Calculations on monoclinic CCl3F3Si in C2/m (2 GPa) with HSE06+D3 yield a lowest zone-center optical phonon frequency (negative if imaginary) of 18.74 cm^-1.

With r2SCAN meta-GGA, we obtain for monoclinic Sc6Se5 in C2/m a lowest zone-center optical phonon frequency (negative if imaginary) of 72.44 cm^-1.

With EAM (force field), we obtain for tetragonal NiMo7 in P4/mmm a lowest zone-center optical phonon frequency (negative if imaginary) of 148.8 cm^-1.

With PET-OMAD-S (machine-learned potential), we obtain for rhombohedral Li3MoO3Cl3 in R3 a lowest zone-center optical phonon frequency (negative if imaginary) of 62.20 cm^-1.

Calculations on trigonal Sn4TeS7 in P3m1 (-1.5% (0001) biaxial strain) with MACE-MPA-0+D3(BJ) (machine-learned potential) yield a lowest zone-center optical phonon frequency (negative if imaginary) of 68.41 cm^-1.

With PET-MAD-S 1.6 (machine-learned potential), we obtain for rhombohedral Mg2Zn3SSe4 in R3m a lowest zone-center optical phonon frequency (negative if imaginary) of 37.34 cm^-1.

With PET-OMat-S (machine-learned potential), we obtain for tetragonal Fe2PtAlC in P4/mmm a lowest zone-center optical phonon frequency (negative if imaginary) of 45.30 cm^-1.

With MACE-MPA-0 (machine-learned potential), we obtain for orthorhombic HfV3SiC2 in Cmcm a lowest zone-center optical phonon frequency (negative if imaginary) of -82.79 cm^-1.

Calculations on rhombohedral In3Te2 in R-3m with PET-MAD-S 1.6 (machine-learned potential) yield a lowest zone-center optical phonon frequency (negative if imaginary) of 52.54 cm^-1.

Calculations on tetragonal Mn2Ir4TlAl in P4/mmm with DFT (PBEsol) (remark: not the ground state) yield a lowest zone-center optical phonon frequency (negative if imaginary) of 90.94 cm^-1.

With MACE-MPA-0 (machine-learned potential), we obtain for Ti2Pd5Cu in I4/mmm a lowest zone-center optical phonon frequency (negative if imaginary) of 70.10 cm^-1.

With HSE06 hybrid DFT, we obtain for tetragonal ZrNiCuSi2 in I-4m2 a lowest zone-center optical phonon frequency (negative if imaginary) of 164.9 cm^-1.

Calculations on tetragonal RaCrS2 in P4/nmm with r2SCAN meta-GGA yield a lowest zone-center optical phonon frequency (negative if imaginary) of 43.06 cm^-1.

With PET-OMat-S (machine-learned potential), we obtain for rhombohedral Hf4CrN5 in R-3m a lowest zone-center optical phonon frequency (negative if imaginary) of 76.98 cm^-1.

With AM05, we obtain for tetragonal AgCd2InSe4 in I-42m a lowest zone-center optical phonon frequency (negative if imaginary) of 35.50 cm^-1.

Calculations on hexagonal lithium antimonide in P63/mmc (+1.2% (0001) biaxial strain) with DFT (PBEsol) yield a lowest zone-center optical phonon frequency (negative if imaginary) of 51.70 cm^-1, an average high-frequency dielectric constant of 8.340 and a n_avg (long-wavelength limit, mean over directions) of 2.888.

Calculations on Pd7Al in Fm-3m with PET-MAD-S 1.6 (machine-learned potential) yield a lowest zone-center optical phonon frequency (negative if imaginary) of 30.08 cm^-1.

Calculations on rhombohedral Zn4P2ClI in R-3m with PET-MAD-S 1.6 (machine-learned potential) yield a lowest zone-center optical phonon frequency (negative if imaginary) of -90.42 cm^-1.

With MACE-MPA-0 (machine-learned potential), we obtain for monoclinic NaO2I in C2/c a lowest zone-center optical phonon frequency (negative if imaginary) of 40.02 cm^-1.

With MACE-MPA-0 (machine-learned potential), we obtain for tetragonal Sc4Fe2O in I4/mmm a lowest zone-center optical phonon frequency (negative if imaginary) of 48.01 cm^-1.

With PET-OMat-S (machine-learned potential), we obtain for rhombohedral TlSiP in R3m a lowest zone-center optical phonon frequency (negative if imaginary) of 30.01 cm^-1.

With DFT (PBEsol), we obtain for tetragonal Fe2MnB2 in P4/mbm a lowest zone-center optical phonon frequency (negative if imaginary) of 133.8 cm^-1.

With DFT (PBEsol), we obtain for Sr4SO3 in P-43m a lowest zone-center optical phonon frequency (negative if imaginary) of 81.76 cm^-1.

Calculations on rhombohedral Sr2SI2 in R-3m with DFT-LDA yield a lowest zone-center optical phonon frequency (negative if imaginary) of 50.89 cm^-1.

Calculations on rhombohedral Ti5C3P2 in R-3m with PET-OMAD-S (machine-learned potential) yield a lowest zone-center optical phonon frequency (negative if imaginary) of 138.9 cm^-1.

With DFT (PBEsol), we obtain for O3-sodium cobalt oxide in R-3m (uniaxial strain ∥ [1-100]: +1%) a lowest zone-center optical phonon frequency (negative if imaginary) of 196.2 cm^-1.

With PET-OMAD-S (machine-learned potential), we obtain for Li4SnS4 in I-42m a lowest zone-center optical phonon frequency (negative if imaginary) of 94.09 cm^-1.

Calculations on RbO4Cl in P42/nmc with DFT (PBEsol) yield a lowest zone-center optical phonon frequency (negative if imaginary) of 38.57 cm^-1, an average high-frequency dielectric constant of 2.197, a n_avg (long-wavelength limit, mean over directions) of 1.482 and an optical birefringence (extraordinary minus ordinary) of 0.001. Experiment gives RbO4Cl (orthorhombic) a refractive index of 1.4701 (at 589 nm, single value).

Calculations on tetragonal potassium tetrahydridozincate in I4/mmm with SevenNet-0 (machine-learned potential) yield a lowest zone-center optical phonon frequency (negative if imaginary) of 87.93 cm^-1.

With PET-OMat-S (machine-learned potential), we obtain for monoclinic La2Mn2CGe2 in C2/m a lowest zone-center optical phonon frequency (negative if imaginary) of 88.15 cm^-1.

With DFT (PBEsol), we obtain for AlNbO4 in P2/c a lowest zone-center optical phonon frequency (negative if imaginary) of 153.8 cm^-1, an average high-frequency dielectric constant of 5.046 and a n_avg (long-wavelength limit, mean over directions) of 2.246.

With SevenNet-l3i5 (machine-learned potential), we obtain for trigonal Ba3SrZn3Cl14 in P31m a lowest zone-center optical phonon frequency (negative if imaginary) of -26.51 cm^-1.